crystal & system & theory & remark & principal ²⁷Al hyperfine coupling of smallest magnitude [MHz] & intermediate-magnitude principal component of A(²⁷Al) [MHz] & aluminum-27 A-tensor principal value with the largest magnitude [MHz] \\
\hline
aluminum nitride (AlN) & substitutional arsenic impurity at the aluminum site, charge +1, spin 1/2, about Cs symmetry, nucleus: Al with 4 N at 1.87 to 1.89 Å, 1.88 Å from the atom with the most spin, mean of 2 alike & hybrid DFT (HSE06) & this charge is never the stable one; the isotropic part lacks core polarization & -4.58 & -6.87 & -7.34 \\
corundum (aluminum oxide) & substitutional carbon impurity at the oxygen site, charge +1, spin 1/2, about C1 symmetry, nucleus: Al with 5 O at 1.87 to 2.02 Å and 1 C at 1.94 Å, 1.94 Å from the atom with the most spin & hybrid DFT (HSE06) & this charge is never the stable one; the isotropic part lacks core polarization & -34.6 & -35.6 & -36.5 \\